Simulation summary

| Compound | Symmetry | Functional | K0 [GPa] | expt. |
|---|---|---|---|---|
| LaScIr4 | F-43m | r2SCAN | 205 | - |
| Na4SiSe4 | P4_2/nmc | r²SCAN+rVV10 | 19 | - |
| Lu3Zn11 | Immm | r2SCAN | 89 | - |
| SrZnBi2 | I4/mmm | r2SCAN | 37 | - |
| Pd6Cu2B | P-3m1 | r2SCAN | 169 | - |
| PbB2O3F2 | Pmn2_1 | r²SCAN+rVV10 | 88 | - |
| MgCu4Sn-type GdMgNi4 | - | r2SCAN | 131 | - |
| C15 HfMo2 | - | r2SCAN | 205 | - |
| cubic spinel zinc thioaluminate | - | r2SCAN | 95 | - |
| KGd5S6 | P-3m1 | r2SCAN | 71 | - |
| sodium sulfate (Na2SO4) | I-42d | PBE | 35 | Na2SO4 (thenardite, Fddd): bulk modulus = 43.4 GPa (single crystal, 298 K, adiabatic) |
| LiB2F7 | P-1 | r2SCAN | 13 | - |